First-principles data

When Mn substituting for Al at the Σ5 (210)[001] symmetric tilt grain boundary in CsCl-type NiAl (2.73 solute atoms per nm²) is calculated with LDA + Landauer transport (remark: the same calculation in r2SCAN missed its lab check on pure metals' clean boundaries; what a magnetic solute adds depends strongly on the functional; may not be converged), the spin-resolved specific resistance (spin up) is 1.86 fΩ m² and the AR_↓ is 1.83 fΩ m².